| Crystal | Symmetry | System | Functional | Remark | Result |
|---|---|---|---|---|---|
| amorphous SiO2 with 4.1 OH per nm² | - | C atom (in C4H10AlO; bonded to H, O and 2 C) of the adsorbed product of the step O-H* + AlMe2(OiPr) → O-AlMe(OiPr)* + CH4, coverage 0.69 per nm² | r²SCAN ΔSCF on r²SCAN+rVV10 geometries | not checked against measurements; one small patch, and a learned potential made the glass; the surface is metastable, as it has a lower form; the product may have lower forms | core-level C 1s binding-energy shift (relative to C bonded to H, O and 2 C in gaseous AlMe2(OiPr)) 0.03 eV; initial-state part of the C 1s shift (relative to C bonded to H, O and 2 C in gaseous AlMe2(OiPr)) 0.60 eV; final-state (screening) part of the C 1s shift (relative to C bonded to H, O and 2 C in gaseous AlMe2(OiPr)) -0.57 eV |
| (10-10) surface of AlN with one NH2 group bound to each outermost aluminum atom and one hydrogen atom to each outermost nitrogen atom | - | C atom (in C2H5Zn; bonded to 3 H and C) of the adsorbed product of the step N-H* + ZnEt2 → N-ZnEt* + C2H6, adsorbed at a surface density of 1.08 × 10¹⁴ per cm² | r²SCAN ΔSCF on r²SCAN+rVV10 geometries | not checked against measurements; the product may have lower forms | core-level C 1s binding-energy shift (relative to C bonded to 3 H and C in gaseous ZnEt2) -1.19 eV; initial-state part of the C 1s shift (relative to C bonded to 3 H and C in gaseous ZnEt2) -0.18 eV; final-state (screening) part of the C 1s shift (relative to C bonded to 3 H and C in gaseous ZnEt2) -1.01 eV |
| bare Pt(111) | - | C atom (bonded to 2 H, C and S) of intact adsorbed EtSH, coverage 0.94 per nm² | PBEsol ΔSCF on r²SCAN+rVV10 geometries | not checked against measurements | core-level C 1s binding-energy shift (relative to C bonded to 2 H, C and S in gaseous EtSH, after adding the adsorbate-free surface's work function) -0.91 eV |
| bare Al(111) slab | - | C atom (in C8H13Pt; bonded to 3 C and Pt) of the adsorbed product of the step Pt(MeCp)Me3 → Pt(MeCp)Me2* + Me*, adsorbed at a surface density of 0.91 × 10¹⁴ per cm² | RPBE ΔSCF on r²SCAN+rVV10 geometries | not checked against measurements; the product may have lower forms; a charge-transfer final state, so the main line may lie higher | core-level C 1s binding-energy shift (relative to C bonded to 3 C and Pt in gaseous Pt(MeCp)Me3, after adding the adsorbate-free surface's work function) -1.51 eV |
| surface-hydroxylated m-ZrO2(-111) (4.5 OH_br/nm²) | - | C atom (bonded to H and 2 C; one of 5 alike) of intact adsorbed aniline, adsorbed at a surface density of 0.75 × 10¹⁴ per cm² | PBEsol ΔSCF on r²SCAN+rVV10 geometries | not checked against measurements; a bond of the surface opens | core-level C 1s binding-energy shift (relative to C bonded to H and 2 C in gaseous aniline, a mean over 5 such atoms) -0.64 eV |
| monoclinic HfO2 | P21/c | C on O's site next to La on Hf's site, charge +3, on the O site with 3 Hf at 2.04 to 2.14 Å, atom: C with 2 O at 1.30 to 1.33 Å and 2 Hf at 2.38 to 2.65 Å, part of the defect | r²SCAN ΔSCF | such values missed their lab check; less sure, as charge may have moved towards the hole | core-level C 1s binding-energy shift (relative to interstitial C at charge +4) -3.12 eV; final-state (screening) part of the C 1s shift (relative to interstitial C at charge +4) -0.57 eV |
| bare Ir(111) slab | - | C atom (bonded to H, O and 2 C; one of 4 alike) of intact adsorbed Ti(OiPr)4, adsorbed at a surface density of 0.63 × 10¹⁴ per cm² | r²SCAN ΔSCF on r²SCAN+rVV10 geometries | not checked against measurements | core-level C 1s binding-energy shift (relative to C bonded to H, O and 2 C in gaseous Ti(OiPr)4, after adding the adsorbate-free surface's work function) -0.35 eV; initial-state part of the C 1s shift (relative to C bonded to H, O and 2 C in gaseous Ti(OiPr)4, after adding the adsorbate-free surface's work function) 2.02 eV; final-state (screening) part of the C 1s shift (relative to C bonded to H, O and 2 C in gaseous Ti(OiPr)4, after adding the adsorbate-free surface's work function) -2.37 eV |
| bare β-Si3N4(0001) | - | C atom (in CH3; bonded to 3 H, and to Si of the surface) of the adsorbed product of the step AlMe2(OiPr) → AlMe(OiPr)* + Me*, coverage 0.67 per nm² | HSE06 ΔSCF on r²SCAN+rVV10 geometries | not checked against measurements; the surface is metastable, as it has a lower form; the product may have lower forms | core-level C 1s binding-energy shift (relative to C bonded to 3 H and Al in gaseous AlMe2(OiPr)) -0.64 eV |
| bare Co(0001) slab | - | C atom (bonded to H, C and S, and to Co of the surface; one of 2 alike) of intact adsorbed thiophene, adsorbed at a surface density of 1.19 × 10¹⁴ per cm² | PBEsol ΔSCF on r²SCAN+rVV10 geometries | not checked against measurements; at best metastable, as a reacted form is lower | core-level C 1s binding-energy shift (relative to C bonded to H, C and S in gaseous thiophene, after adding the adsorbate-free surface's work function) -1.09 eV |
| nitrogen-containing SiO2 on the ±(0001) surfaces of 4H-SiC | - | C atom (bonded to 2 H at 1.08 to 1.10 Å and 2 Si at 1.96 to 1.99 Å; bonded to the added H; 0.7 Å into the amorphous SiO2 from the interface at the Si face (0001) of 4H-SiC) at interstitial H (charge +1; 1.1 Å into the amorphous SiO2 from the interface at the Si face (0001) of 4H-SiC) in a stack | r²SCAN ΔSCF on HSE06 geometries | atoms' shifts narrowly missed their lab check; one small model of the interface; includes this model's interface dipole | core-level C 1s binding-energy shift (relative to the mean line inside the 4H-SiC without the defect) 0.98 eV |
| bixbyite (Ia-3) In2O3 with a hydroxylated (111) face carrying bridging OH at an areal density of 3.4 nm⁻² | - | C atom (in C5H5Mg; bonded to H, 2 C and Mg; one of 5 alike) of the adsorbed product of the step O-H* + MgCp2 → O-Mg(C5H5)* + CpH, adsorbed at a surface density of 0.56 × 10¹⁴ per cm² | PBEsol ΔSCF on r²SCAN+rVV10 geometries | not checked against measurements; the product may have lower forms | core-level C 1s binding-energy shift (relative to C bonded to H, 2 C and Mg in gaseous MgCp2) -1.47 eV |
| bare Mo(110) slab | - | C atom (in CH3Si; bonded to 3 H and Si) of reacted SiMeCl3 (split into CH3Si (on Mo) and 3 × Cl (on Mo)), adsorbed at a surface density of 0.89 × 10¹⁴ per cm² | RPBE ΔSCF on r²SCAN+rVV10 geometries | not checked against measurements; other products may be lower | core-level C 1s binding-energy shift (relative to C bonded to 3 H and Si in gaseous SiMeCl3, after adding the adsorbate-free surface's work function) -2.28 eV |